DFT results

[r2SCAN meta-GGA] Na8GdGa4AlGe6O24(BH4)2 (P-4, #81): volume = 14 Å³/atom
[PBE0] Tl11CuPa4F32 (Cm, #8): density = 6.52 g/cm³, energy above competing phases = 19 meV/atom